DFT results

| Formula | Space group | System | Functional | Length of lattice vector a [Å] | Lattice constant c [Å] | Average distance from the impurity site to the 8 nearest atoms [Å] | Volume change per atom [%] |
|---|---|---|---|---|---|---|---|
| YbMnSb$_{2}$ | P4/nmm, #129 | lead dopant on an antimony site (8-fold site), 1 in 16 | DFT-r2SCAN | 4.326 | 10.64 | 3.182 | 0.517 |